We ran RPBE on Ru at the [1-10]-tilt Σ3 (112) coherent twin boundary in body-centered cubic Mo (1.37 at/nm² of solute) (remark: the same calculation in r2SCAN missed its lab check) and found that its ΔE<sub>seg</sub> of the lowest-energy segregation site vs. the most stable bulk Mo site (negative = favourable) is -0.41 eV.